Computed values

clean Mo(110) surface after addition of 14.3 H/nm², recoil ejection of Mo from the surface, Mo pushed directly away from the surface along its normal, 10 Mo-Mo and 3 Mo-H bonds holding it, 1.08 Å beneath the uppermost atom, 0.84 nm² cell at 0 K; r2SCAN molecular dynamics (remark: this method missed its lab check on differences between elements' cohesive energies; it probably has to squeeze past another atom; from the kinematics of one elastic head-on hit from behind, so not a sputtering threshold); minimum He ion energy to give the threshold recoil: 54.4 eV; minimum Ne ion energy to give the threshold recoil: 14.6 eV; minimum Ar ion energy to give the threshold recoil: 10.1 eV; minimum Kr ion energy to give the threshold recoil: 8.40 eV; minimum Xe ion energy to give the threshold recoil: 8.57 eV; minimum electron energy to give the threshold recoil: 286 keV
Si(111), with one H on each top Si atom, then modified (added HF: 5.2 per nm²), recoil ejection of H from the surface, kick along the outward normal to the H atom, which has 1 H-Si bond to the surface and lies 1.44 Å below the highest atom, 1.15 nm² cell at 0 K; r2SCAN molecular dynamics (remark: this method missed its lab check on differences between elements' cohesive energies; from the kinematics of one elastic head-on hit from behind, so not a sputtering threshold); minimum He ion energy to give the threshold recoil: 6.32 eV; minimum Ne ion energy to give the threshold recoil: 22.4 eV; minimum Ar ion energy to give the threshold recoil: 42.3 eV; minimum Kr ion energy to give the threshold recoil: 86.4 eV; minimum Xe ion energy to give the threshold recoil: 134 eV; minimum electron energy to give the threshold recoil: 1.86 keV